First-principles data

Task: estimate the r2SCAN result for ErPt2Ga(10-12) surface (space group P6_3/mmc, hexagonal).
Answer: vacuum work function 4.0 eV

Q: What does r2SCAN+U give for LiCuO2 (space group C2/c)?
A: The B_0 is 86 GPa.

Q: What does PBEsol give for Ti4Al2Bi (space group P4/nmm, tetragonal)?
A: The ρ is 6.21 g cm⁻³, the formation energy ΔE_cp relative to the most competing phases is 33 meV atom⁻¹ and the density of states at the Fermi level is 1.03 per eV per atom.

Q: What does r2SCAN give for ZnGa7Al7PbAs16(221) surface (space group C2, monoclinic)?
A: The surface energy is 0.8 J m⁻².